Hf5Co2Au [I4/mcm] by r²SCAN -> lattice constant a 7.185 Å, lattice constant c 11.34 Å
SrTiB4 [Cmmm] by r²SCAN -> lattice constant a 3.129 Å, lattice constant b 5.425 Å, lattice constant c 7.724 Å, density 4.526 g/cm³, mean distance to the nearest neighbour 2.090 Å, mean distance from Ti to its 12 nearest neighbours 2.388 Å
Ta4Nb3V [P4/mmm], Mo_Nb center (14-fold site), 1 out of 12 by r²SCAN -> lattice constant a 3.266 Å, lattice constant c 13.04 Å, mean distance from the doped site to its 14 nearest neighbours 3.004 Å, change in volume per atom -0.502 %
open-framework Si (Si24) [Cmcm], Ag_Si center (site 2 of 3), 1 out of 36 by GGA-PBEsol -> lattice constant a 3.810 Å, lattice constant b 10.77 Å, lattice constant c 12.66 Å, mean distance from the doped site to its 4 nearest neighbours 2.468 Å, change in volume per atom 0.256 %
ZnTe [Pmmn] by GGA-PBEsol -> lattice constant a 4.288 Å, lattice constant b 13.20 Å, lattice constant c 6.463 Å
PdS [P-3m1], As_S center, 1-in-18 doping, with +2% equibiaxial strain parallel to (0001) by GGA-PBEsol -> lattice constant a 3.658 Å, lattice constant c 5.549 Å, mean distance from the doped site to its 6 nearest neighbours 2.540 Å, change in volume per atom 0.247 %
AgAl, (100) film, about 9 Å thick ({110} on the underlying cubic axes) by GGA-PBEsol -> lattice constant a 2.853 Å, lattice constant b 16.05 Å, mean distance to the nearest neighbour 2.734 Å, height between the outermost atoms 7.009 Å
LiLuTe2 [P-3m1] by HSE06 -> lattice constant a 4.243 Å, lattice constant c 7.076 Å, density 6.578 g/cm³, mean distance to the nearest neighbour 3.017 Å, shortest distance between two atoms 3.013 Å
HfS2, P_S center in a sheet, 1 out of 24 by r²SCAN -> lattice constant a 3.639 Å, height between the outermost atoms 2.970 Å, mean distance from the doped site to its 3 nearest neighbours 2.549 Å, change in area per atom -0.516 %
SiSn [P-3m1], P substituting for Si (next to 4 Sn), 25% P by r²SCAN -> lattice constant a 4.309 Å, lattice constant c 13.61 Å, mean distance from the doped site to its 4 nearest neighbours 2.598 Å, change in volume per atom 0.727 %
Ti3Co5B2 [P4/mbm] by r²SCAN -> lattice constant a 8.353 Å, lattice constant c 3.047 Å; vs observed: a = 8.489, c = 3.038 Å (298 K)
Fe2PtPdNi2 [P4/mmm] by r²SCAN -> lattice constant a 2.661 Å, lattice constant c 10.79 Å, density 11.54 g/cm³, mean distance to the nearest neighbour 2.546 Å, shortest distance between two atoms 2.493 Å